Simulation summary

When the (101) titanium diantimonide surface (I4/mcm) (10.8 Å thick film) is calculated with r2SCAN+SOC, the electronic density of states near the Fermi level (within about 0.2 eV) is 0.529 states/eV per atom.
We ran DFT (PBE) on NiMn (R-3m) (remark: doubtful) and found that its electronic density of states near the Fermi level (within about 0.2 eV) is 1.644 states/eV per atom and its Fermi-surface average of vF is 2.812 10⁵ m/s.
When the (110) CoRuAl2 surface (P4/mmm) (8.2 Å thick film) is calculated with PW91, the electronic density of states near the Fermi level (within about 0.2 eV) is 0.921 states/eV per atom.
When the (001) dicopper antimonide surface (P4/nmm) (12.3 Å thick film) is calculated with PBE+D3(BJ) (remark: doubtful), the electronic density of states near the Fermi level (within about 0.2 eV) is 0.404 states/eV per atom.